Computed values

Task: estimate the SevenNet-0 (machine-learned potential) result for Hg3SnSe4 (Pmn21).
Answer: average volume per atom 32.4 Å³ per atom

Task: estimate the r2SCAN+rVV10 result for Zr2N2Se (P63/mmc).
Answer: average volume per atom 15.2 Å³ per atom

Q: What does PET-OMat-S (machine-learned potential) give for SrZnGe (P-6m2)?
A: The average volume per atom is 25.3 Å³ per atom.

Q: What does r2SCAN+rVV10 give for Fe3V2Ta (P4/mmm)?
A: The average volume per atom is 12.2 Å³ per atom.

Q: What does GGA-PBEsol give for SnGeSi2O8 (P1)?
A: The average volume per atom is 16.1 Å³ per atom.

Q: What does r²SCAN give for Co2Fe7Zr2Hf (C2)?
A: The average volume per atom is 14.0 Å³ per atom.

Q: What does MACE-MPA-0 (machine-learned potential) give for CuNaC2 (P4/mmm)?
A: The average volume per atom is 17.7 Å³ per atom.

Task: estimate the r²SCAN result for SrBa5S6 (C2/m).
Answer: average volume per atom 32.2 Å³ per atom

Task: estimate the r²SCAN result for CoRh3Pt2Al8 (Cm).
Answer: average volume per atom 14.5 Å³ per atom

Q: What does r²SCAN give for MnBa3Sb2O6 (P-3m1)?
A: The average volume per atom is 17.4 Å³ per atom.

Q: What does PBEsol0 give for Bi3Ag4Ca4Sb (Pm)?
A: The average volume per atom is 25.3 Å³ per atom.

Task: estimate the PET-OMat-S (machine-learned potential) result for TiTaO4 (P2/c).
Answer: average volume per atom 11.4 Å³ per atom